First-principles data

With DFT-r2SCAN, we obtain for Li12Zn3Al3Sn2 (R3m) an energy of formation of -0.28 eV/atom.

Calculations on CuHgSeI (Pna21) with r²SCAN+rVV10 yield an energy of formation of -0.24 eV/atom.

Calculations on orthorhombic CaTaO2N (calcium tantalum oxynitride) (Cmc21) with DFT-r2SCAN yield an energy of formation of -2.61 eV/atom.

Calculations on orthorhombic Br4Cu2NaRb (I222) with DFT-r2SCAN yield an energy of formation of -1.10 eV/atom.

Calculations on orthorhombic Ca2LiN2Ni (Pmmm) with r²SCAN+rVV10 yield an energy of formation of -0.80 eV/atom.

Calculations on triclinic HgMgO4P (P1) with r²SCAN+rVV10 yield an energy of formation of -2.23 eV/atom.

Calculations on rhombohedral Mo3O8Zn2 (R3m) with DFT-r2SCAN yield an energy of formation of -1.95 eV/atom.

With DFT-r2SCAN, we obtain for cubic OsTaV2 (F-43m) an energy of formation of -0.36 eV/atom.